the (110) Sn5Te6 surface in C2/m, No. 12 (18.6 Å slab) was studied in HSEsol, where its computed E_gap equals 0.0 eV.
InGaAsSb in Cm, No. 8 was studied in LDA, where its computed E_gap equals 0.0 eV.
Co5NiCu10 in Amm2, No. 38 was studied in r2SCAN, where its ρ_calc equals 9.049 g/cc, its mean NN distance equals 2.435 Å, its unit-cell parameter a equals 4.935 Å, its b lattice parameter equals 7.467 Å, its c equals 9.848 Å and its average distance from Ni to its 12 nearest neighbors equals 2.522 Å.
Within PBEsol, Ba3Lu2O5Te in P4/mmm is found to have a V/N of 20 Å³/atom.
An isolated sheet of ZrPt4S5Se5 in Cm, No. 8 (thickness of 2 layers) was studied in rVV10, where its cleavage energy E_cl equals 0.5 J m-2.
Ag substituting for Zn (site 5 of 7) in MgHfZn11 in P-1 (1 in 22) was studied in HSE06, where its electronic DOS in a window of about ±0.4 eV centered on the Fermi energy equals 0.208 states/eV per atom.
Within HSE06, a (100)-oriented film of VZnGa2 (~9 Å thick) is found to have an electronic DOS in a window of about ±0.2 eV centered on the Fermi energy of 0.265 states/eV per atom, a spin polarization P close to the Fermi level of -81.34 % and a largest single-site spin moment (m_max) of 2.296 μB.
Within r2SCAN+SOC, Lu_Sc in ScCu6Si2 in P4/mmm, No. 123 (1 of 4 replaced) is found to have an electronic DOS in a window of about ±0.4 eV centered on the Fermi energy of 0.323 states/eV per atom.
Mn substituting for Cd in CdCN2 in R-3m (1 in 13) was studied in LDA, where its net magnetic moment of the simulation cell (spin only) equals 5.001 μB and its largest single-site spin moment (m_max) equals 4.334 μB.
The (10-10) surface of In2GaAs2Sb in P-3m1 (6.8 Å film) was studied in PET-OMat-S (machine-learned potential), where its surface energy equals 0.3 J m-2.
the (100) SrMgZnGa2 surface in I-4m2, No. 119 (6.5 Å slab) was studied in r2SCAN, where its electronic DOS in a window of about ±0.2 eV centered on the Fermi energy equals 0.581 states/eV per atom.
Within PET-MAD-S 1.6 (machine-learned potential), Va_Se^{0} (next to 6 Pb) in Pb3Sn2S3Se2 in Cm, No. 8 (30-site supercell, all Δμ = 0 relative to the elemental phases) is found to have a ΔE_f of 2.4 eV.
the (100) beta-RbCrCl3 surface (6.0 Å slab) was studied in AM05 (remark: not the ground state), where its largest single-site spin moment (m_max) equals 3.844 μB.
Mg2BiO4 in I41/amd, No. 141 was studied in HSE06, where its electronic DOS in a window of about ±0.4 eV centered on the Fermi energy equals 0.256 states/eV per atom.
Within PBEsol, LaScHfPt2 in I-4m2, No. 119 is found to have a formation energy per atom of -0.9 eV/atom.
Within SG4, Pb_Ga in alpha-silver gallium oxide (1 of 13 replaced) (remark: doubtful: it includes the strain energy of another functional's geometry) is found to have a substitutional energy of 3.8 eV.
Cd_Al in Nb2Cr3Al in R-3m, No. 166 (1 of 4 replaced) was studied in r2SCAN, where its unit-cell parameter a equals 4.824 Å, its c equals 12.79 Å, its mean dopant-site bond length (CN = 12) equals 2.738 Å and its change in cell volume per atom equals 1.414 %.
TaV2Si6 in C222, No. 21 was studied in PET-OMAD-S (machine-learned potential) (remark: without LO-TO splitting), where its maximum zone-center phonon frequency (no LO-TO splitting) equals 431 cm⁻¹.
CoAg2Al2 in I4mm was studied in PBEsol+DMFT, where its computed E_gap equals 0.0 eV.
the (100) VTaC2 surface in C2/m, No. 12 (6.5 Å slab) was studied in PBEsol, where its work function Φ equals 3.8 eV.
TiCoNiZn in F-43m, No. 216 was studied in SevenNet-l3i5 (machine-learned potential), where its isotropic shear modulus μ (Hill approximation) equals 22.60 GPa, its polycrystalline Young's modulus (Hill) equals 64.94 GPa, its C11 equals 181.4 GPa, its C12 equals 165.4 GPa, its C44 equals 43.81 GPa and its VRH Poisson's ratio equals 0.437.
TaNb3Fe4Co4Ga4 in P-43m, No. 215 was studied in PBEsol, where its electronic DOS in a window of about ±0.4 eV centered on the Fermi energy equals 0.647 states/eV per atom, its spin polarization P close to the Fermi level equals 49.73 %, its largest single-site spin moment (m_max) equals 0.571 μB, its magnetocrystalline anisotropy energy E_MCA (positive favors an easy axis) equals 0.000 meV atom⁻¹, its magnetocrystalline anisotropy energy density (positive for an easy axis) equals 0.000 MJ/m³ and its orbital moment of the most magnetic element equals 0.014 μB.
An isolated sheet of CoTeS in P3m1, No. 156 (1L) was studied in rMS-RPBEl (remark: doubtful: it includes the strain energy of another functional's geometry), where its formation energy per atom equals -0.2 eV/atom.
Within HISS+SOC, the (110) Ta5Pd surface in P4/mmm, No. 123 (9.3 Å slab) (remark: doubtful: it includes the strain energy of another functional's geometry) is found to have a surface energy of 2.8 J m-2.
Within SOGGA, the (11-20) Pb2SeTe surface in R3m, No. 160 (6.5 Å slab) is found to have a surface energy of 0.4 J m-2.
Ti2NbCN2 in I4mm, No. 107 was studied in PBEsol, where its formation energy per atom equals -1.4 eV/atom.
Sb substituting for Se (site 5 of 6) in a sheet of Pt2SSe3 (5.56% Sb) was studied in optB88-vdW, where its computed width of the largest electronic gap close to E_F equals 1.028 eV and its computed energy gap between occupied and unoccupied states equals 0.000 eV.
the (11-20) CaMg2AsSb surface in P3m1, No. 156 (11.2 Å slab) was studied in MS-PBEl, where its ionization energy equals 4.4 eV.
A (11-20)-oriented film of BaLa3 (~11 Å thick, outermost Ba replaced by Sr) was studied in PBEsol, where its mean NN distance equals 3.534 Å, its vertical height h between the lowest and highest atoms equals 10.65 Å and its first-neighbor distance from a substitutional site to the film's host atoms equals 3.934 Å.
P_S (site 2 of 2) in Y8C3NS4 in R-3m, No. 166 (1 of 8 replaced) was studied in HISS, where its electronic DOS in a window of about ±0.4 eV centered on the Fermi energy equals 0.085 states/eV per atom.
Co_Mg^{0} in MgCo2BiO6 in R3, No. 146 (40-site supercell) was studied in HSE06, where its net magnetic moment of the simulation cell (spin only) equals 4.948 μB and its largest single-site spin moment (m_max) equals 2.751 μB.
KBiSe2 in R3m, No. 160 was studied in BLYP, where its CBM effective mass equals 0.19 m₀.